{"compound": "Ba3 Lu2 O6", "space_group": "Cmce, no. 64", "method": "r2SCAN", "enthalpy of formation [eV per atom]": -3.27}
{"compound": "In1 Sb2 Te4", "space_group": "R-3m, no. 166", "method": "r2SCAN+rVV10", "enthalpy of formation [eV per atom]": -0.19}
{"compound": "CaMnSnO4", "space_group": "Imma", "method": "r2SCAN+U", "enthalpy of formation [eV per atom]": -2.34}
{"compound": "Fe13 Ge2", "space_group": "P-1, no. 2", "method": "r2SCAN", "enthalpy of formation [eV per atom]": -0.04}
{"compound": "ZrCu2Zn3", "space_group": "P6/mmm", "method": "r2SCAN+rVV10", "enthalpy of formation [eV per atom]": -0.24}
{"compound": "Al1 Au2 B1 S4", "space_group": "I-4, no. 82", "method": "r2SCAN+rVV10", "enthalpy of formation [eV per atom]": -0.42}
{"compound": "B1 Be2 Cs1 F2 O3", "space_group": "R32, no. 155", "method": "r2SCANh", "enthalpy of formation [eV per atom]": -3.07}
{"compound": "Cd3 P3 Pr1", "space_group": "P63/mmc, no. 194", "method": "HSE06", "enthalpy of formation [eV per atom]": -0.61}
{"compound": "Ag1 La3 Ru1", "space_group": "Pnma, no. 62", "method": "r2SCAN+rVV10", "enthalpy of formation [eV per atom]": -0.28}
{"compound": "Bi1 S3 Sb1", "space_group": "Pnma, no. 62", "method": "HSE06+D3", "enthalpy of formation [eV per atom]": -0.37}
{"compound": "Ba1 Cr1 F7", "space_group": "P21/c, no. 14", "method": "r2SCAN", "enthalpy of formation [eV per atom]": -3.02}
{"compound": "ThSn2", "space_group": "Cmcm", "method": "r2SCAN+rVV10", "enthalpy of formation [eV per atom]": -0.62}
{"compound": "Bi2FeGaO6", "space_group": "P1", "method": "r2SCAN+U", "enthalpy of formation [eV per atom]": -1.64}
{"compound": "Nb2 Si1 Te4", "space_group": "P-1, no. 2", "method": "r2SCAN+rVV10", "enthalpy of formation [eV per atom]": -0.57}
{"compound": "ZnBeO2", "space_group": "Pna21", "method": "r2SCAN", "enthalpy of formation [eV per atom]": -2.28}
{"compound": "Cd2SnSiP4", "space_group": "I-4", "method": "HSE06", "enthalpy of formation [eV per atom]": -0.21}
{"compound": "thortveitite-type Lu2Si2O7", "method": "r2SCAN", "enthalpy of formation [eV per atom]": -3.48}
{"compound": "Ni1 Si1 V1", "space_group": "Pnma, no. 62", "method": "r2SCAN", "enthalpy of formation [eV per atom]": -0.62}
{"compound": "Fe3 Ge2", "space_group": "R-3m, no. 166", "method": "r2SCAN", "enthalpy of formation [eV per atom]": -0.04}
{"compound": "Al1 Cd1 Cu1 S3", "space_group": "C2221, no. 20", "method": "r2SCAN", "enthalpy of formation [eV per atom]": -0.90}
{"compound": "Cd2 S1 Se1", "space_group": "P3m1, no. 156", "method": "HSEsol", "enthalpy of formation [eV per atom]": -0.74}
{"compound": "Ba3SeO6", "space_group": "R-3", "method": "HSEsol", "enthalpy of formation [eV per atom]": -2.18}
{"compound": "Au1 Sb2 Sm1", "space_group": "P4/nmm, no. 129", "method": "r2SCAN", "enthalpy of formation [eV per atom]": -0.77}
{"compound": "Al1 S1", "space_group": "R3m, no. 160", "method": "r2SCAN", "enthalpy of formation [eV per atom]": -1.02}